{"compound": "the reactant complex of the gas-phase ligand exchange Hf(N(CH3)2)4 + Al(CH3)3 → Hf(N(CH3)2)3(CH3) + Al(N(CH3)2)(CH3)2", "system": "singlet", "method": "ωB97X-D3(BJ)", "Al-N bond distance (bond that forms during the reaction) [Å]": 1.92, "MBO(Al–N) for the bond formed during the reaction": 0.56}
{"compound": "the transition state of the gas-phase ligand exchange Ir(Me-amd)(CO)2 + AlH3 → IrH(CO)2 + AlH2(Me-amd)", "system": "singlet path, step 1 of 2; Me-amd: N,N'-dimethylacetamidinate", "method": "ωB97X-D3(BJ)", "Al-N bond distance (bond that forms during the reaction) [Å]": 1.98, "MBO(Al–N) for the bond formed during the reaction": 0.56}